Simulation summary

InAlAsSb (space group Pmm2), neutral V_As, vs. pure elements, 32 atoms/cell by PBE (remark: doubtful) -> E_form 2.71 eV